{"compound": "chalcopyrite MgSiAs2", "space_group": "I-42d", "system": "at 1 GPa", "method": "r²SCAN+D3(BJ)-ATM", "volume [Å³/atom]": 22.8}
{"compound": "In3AlAs2Sb2", "space_group": "P3m1", "system": "+2% uniaxial strain along [0001], other dimensions held", "method": "r²SCAN", "lowest optical phonon at the zone centre (negative if imaginary) [cm⁻¹]": 30.75}
{"compound": "Y2Pt3PdGa2", "space_group": "P3m1", "method": "rev-vdW-DF2", "density of states within about 0.2 eV of the Fermi level [states/eV per atom]": 0.498}
{"compound": "FeHfSb2", "space_group": "P-3m1", "method": "LAK", "density of states within about 0.4 eV of the Fermi level [states/eV per atom]": 0.448}